We ran r2SCAN on an additional copper atom in the amorphous Sc<sub>2</sub>O<sub>3</sub> matrix (E<sub>F</sub> halfway between the valence and conduction band edges) (remark: not checked against measurements; a learned potential made the glass) and found that its q of the most stable charge state is 1 e. When an additional copper atom in the amorphous Ge<sub>2</sub>As<sub>3</sub>Se<sub>5</sub> matrix (E<sub>F</sub> halfway between the valence and conduction band edges) is calculated with PBEsol on r²SCAN geometries (remark: not checked against measurements; a learned potential made the glass; the guest binds to a flaw of the glass in some cells), the q of the most stable charge state is 1 e. We ran r²SCAN+rVV10 on r²SCAN geometries on one Li atom dissolved in the fluorosilicate dielectric (SiOF) with 7% F (E<sub>F</sub> halfway between the valence and conduction band edges) (remark: not checked against measurements; the glass is a bond-switching model) and found that its q of the most stable charge state is 1 e. When an additional Na atom dissolved in a-SiC:H (42% H) (E<sub>F</sub> halfway between the valence and conduction band edges) is calculated with r²SCAN+rVV10 on r²SCAN geometries (remark: not checked against measurements; the glass is a bond-switching model), the q of the most stable charge state is 1 e. When interstitial Ru in a-SiN:H with 20 at.% H (E<sub>F</sub> halfway between the valence and conduction band edges) is calculated with DD-PBE0 on r²SCAN geometries (remark: not checked against measurements; the glass is a bond-switching model), the q of the most stable charge state is 0.00 e. When H-free amorphous silicon oxycarbide (9% C) with one extra Li atom (E<sub>F</sub> halfway between the valence and conduction band edges) is calculated with DD-PBE0 on r²SCAN geometries (remark: not checked against measurements; the glass is a bond-switching model), the q of the most stable charge state is 1 e. When an additional sodium atom in the amorphous TeO<sub>2</sub> matrix (E<sub>F</sub> halfway between the valence and conduction band edges) is calculated with r²SCAN+rVV10 on r²SCAN geometries (remark: not checked against measurements; a learned potential made the glass), the q of the most stable charge state is 1 e. When Fe on Al's site at the threading edge (a-type) dislocation in AlN (P63mc) (Burgers vector 1/3⟨11-20⟩, line along [0001], glide plane (1-100), core structure: 4 ring, one defect per 10.0 Å of line) is calculated with HSE06 on r²SCAN geometries (remark: not checked against measurements), the ground-state charge of the core-segregated defect with E<sub>F</sub> at the middle of the band gap is -1 e, the equilibrium charge state q in the bulk for E<sub>F</sub> = E<sub>VBM</sub> + E<sub>g</sub>/2 is 0.00 e, the charge transition level ε(+1/0) at the dislocation core, relative to the bulk VBM is 0.97 eV, the charge transition level ε(0/-1) at the dislocation core, relative to the bulk VBM is 2.41 eV, the (+1/0) transition level above the bulk valence band maximum for the defect in bulk material is 0.39 eV and the (0/-1) transition level above the bulk valence band maximum for the defect in bulk material is 3.36 eV. We ran r2SCAN on an extra Bi atom in organosilicate glass (SiCOH), CH<sub>2</sub> bridge fraction 25% (E<sub>F</sub> halfway between the valence and conduction band edges) (remark: not checked against measurements; the glass is a bond-switching model) and found that its q of the most stable charge state is 0.00 e. We ran PBEsol on r²SCAN geometries on Li_i in a-Si:H ([H] = 10 at.%) (E<sub>F</sub> halfway between the valence and conduction band edges) (remark: not checked against measurements; a learned potential made the glass) and found that its q of the most stable charge state is 1 e. When one excess Al atom in amorphous Si-rich silicon nitride (SiN) hydrogenated to 13 at.% H (E<sub>F</sub> halfway between the valence and conduction band edges) is calculated with r²SCAN+rVV10 on r²SCAN geometries (remark: not checked against measurements; the glass is a bond-switching model), the q of the most stable charge state is 1 e. We ran r2SCAN on an additional manganese atom in the amorphous SiO<sub>2</sub> matrix (E<sub>F</sub> halfway between the valence and conduction band edges) (remark: not checked against measurements; a learned potential made the glass) and found that its q of the most stable charge state is 1 e. We ran HSE06 on r²SCAN geometries on interstitial Li at the 30° Shockley partial in Ge (Fd-3m) (Burgers vector 1/6⟨112⟩, line along ⟨110⟩, glide plane (111), core structure: glide set, with its core atoms paired along the line, one defect per 16.1 Å of line) (remark: not checked against measurements; an electronic state is unsure) and found that its ground-state charge of the core-segregated defect with E<sub>F</sub> at the middle of the band gap is 1 e and its equilibrium charge state q in the bulk for E<sub>F</sub> = E<sub>VBM</sub> + E<sub>g</sub>/2 is 1 e. We ran PBEsol on r²SCAN geometries on an additional aluminum atom in the amorphous AlN matrix (E<sub>F</sub> halfway between the valence and conduction band edges) (remark: not checked against measurements; a learned potential made the glass) and found that its q of the most stable charge state is 3 e. We ran PBEsol on r²SCAN geometries on interstitial Li in a-SiN:H with 20 at.% H (E<sub>F</sub> halfway between the valence and conduction band edges) (remark: not checked against measurements; the glass is a bond-switching model) and found that its q of the most stable charge state is 1 e. We ran DD-PBE0 on r²SCAN geometries on an additional ruthenium atom in the amorphous LaAlO<sub>3</sub> matrix (E<sub>F</sub> halfway between the valence and conduction band edges) (remark: not checked against measurements; a learned potential made the glass) and found that its q of the most stable charge state is 2 e. We ran r2SCAN on an additional potassium atom in the amorphous LaAlO<sub>3</sub> matrix (E<sub>F</sub> halfway between the valence and conduction band edges) (remark: not checked against measurements; a learned potential made the glass) and found that its q of the most stable charge state is 1 e. We ran r2SCAN on an additional ruthenium atom in the amorphous Nb<sub>2</sub>O<sub>5</sub> matrix (E<sub>F</sub> halfway between the valence and conduction band edges) (remark: not checked against measurements; a learned potential made the glass) and found that its q of the most stable charge state is 3 e. When an additional copper atom in the amorphous HfSiO<sub>4</sub> matrix (E<sub>F</sub> halfway between the valence and conduction band edges) is calculated with HSE06 on r²SCAN geometries (remark: not checked against measurements; a learned potential made the glass), the q of the most stable charge state is 1 e. When a-SiOₓ, x = 1.5, with a single Al interstitial (E<sub>F</sub> halfway between the valence and conduction band edges) is calculated with r²SCAN+rVV10 on r²SCAN geometries (remark: not checked against measurements; the glass is a bond-switching model; no lower charge was tried), the q of the most stable charge state is 0.00 e. We ran DD-PBE0 on r²SCAN geometries on an additional yttrium atom in the amorphous Al<sub>2</sub>O<sub>3</sub> matrix (E<sub>F</sub> halfway between the valence and conduction band edges) (remark: not checked against measurements; a learned potential made the glass) and found that its q of the most stable charge state is 3 e. We ran PBEsol on r²SCAN geometries on an interstitial Al atom in porous organosilicate glass (SiCOH) with two methyls per three Si atoms (E<sub>F</sub> halfway between the valence and conduction band edges) (remark: not checked against measurements; the glass is a bond-switching model) and found that its q of the most stable charge state is 1 e. When an extra Tl atom in amorphous SiO2 (Fermi level at mid-gap) is calculated with DD-PBE0 on r²SCAN geometries (remark: not checked against measurements; a learned potential made the glass), the q of the most stable charge state is 1 e. We ran r2SCAN on an extra Mg atom in amorphous MgSiO3 (Fermi level at mid-gap) (remark: not checked against measurements; a learned potential made the glass) and found that its q of the most stable charge state is 2 e. We ran HSE06 on r²SCAN geometries on substitutional Mg on the Ga site at the As-core 90° Shockley partial in GaAs (gallium(III) arsenide) (F-43m) (Burgers vector 1/6⟨112⟩, line along ⟨110⟩, glide plane (111), core structure: glide set, with the double-period reconstruction, one defect per 16.0 Å of line) (remark: not checked against measurements) and found that its ground-state charge of the core-segregated defect with E<sub>F</sub> at the middle of the band gap is -1 e and its equilibrium charge state q in the bulk for E<sub>F</sub> = E<sub>VBM</sub> + E<sub>g</sub>/2 is -1 e. When an extra Cu atom in amorphous SiO2 with one OH group to six Si (Fermi level at mid-gap) is calculated with r²SCAN+rVV10 on r²SCAN geometries (remark: not checked against measurements; the glass is a bond-switching model), the q of the most stable charge state is 1 e. When an additional zinc atom in the amorphous Si<sub>3</sub>N<sub>4</sub> matrix (E<sub>F</sub> halfway between the valence and conduction band edges) is calculated with DD-PBE0 on r²SCAN geometries (remark: not checked against measurements; a learned potential made the glass; no lower charge was tried; the guest binds to a flaw of the glass in some cells), the q of the most stable charge state is 0.00 e. We ran DD-PBE0 on r²SCAN geometries on an additional magnesium atom in the amorphous GeO<sub>2</sub> matrix (E<sub>F</sub> halfway between the valence and conduction band edges) (remark: not checked against measurements; a learned potential made the glass) and found that its q of the most stable charge state is 2 e. When an additional yttrium atom in the amorphous Si<sub>4</sub>O<sub>5</sub>N<sub>2</sub> matrix (E<sub>F</sub> halfway between the valence and conduction band edges) is calculated with HSE06 on r²SCAN geometries (remark: not checked against measurements; a learned potential made the glass), the q of the most stable charge state is 1 e. We ran HSE06 on r²SCAN geometries on a-SiOₓ, x = 1.5, with a single Sn interstitial (E<sub>F</sub> halfway between the valence and conduction band edges) (remark: not checked against measurements; the glass is a bond-switching model; no lower charge was tried) and found that its q of the most stable charge state is 0.00 e. We ran r2SCAN on an extra Na atom in hydrogenated amorphous silicon carbonitride (SiCN:H) with 21% H (Fermi level at mid-gap) (remark: not checked against measurements; the glass is a bond-switching model; the cell was lower at charge 0, which isn't counted; the guest binds to a flaw of the glass in some cells) and found that its q of the most stable charge state is 1 e. When fluorine on the carbon sublattice at the C core of a basal 30° Shockley partial in SiC (silicon carbide) (P6<sub>3</sub>mc) (4H polytype, Burgers vector 1/3⟨1-100⟩, line along ⟨11-20⟩, glide plane (0001), core structure: glide set, with its core atoms paired along the line, one defect per 12.3 Å of line) is calculated with HSE06 on r²SCAN geometries (remark: not checked against measurements), the ground-state charge of the core-segregated defect with E<sub>F</sub> at the middle of the band gap is 1 e, the equilibrium charge state q in the bulk for E<sub>F</sub> = E<sub>VBM</sub> + E<sub>g</sub>/2 is 1 e, the charge transition level ε(+2/+1) at the dislocation core, relative to the bulk VBM is 0.98 eV, the charge transition level ε(+1/-1) at the dislocation core, relative to the bulk VBM is 1.88 eV, the (+3/+1) transition level above the bulk valence band maximum for the defect in bulk material is 1.12 eV and the (+1/0) transition level above the bulk valence band maximum for the defect in bulk material is 2.88 eV.